Computed values

a constant relaxation time in r2SCAN with spin-orbit coupling predicts that ThTe4 [P4/nbm] (temperature: 300, doping: 20) has a thermopower at 300 K for electron doping of 10²⁰ cm⁻³ within the constant scattering time approximation of -291 uV/K and a p-type Seebeck coefficient S (CRTA, p = 10²⁰ cm⁻³, T = 300 K) of 120 uV/K.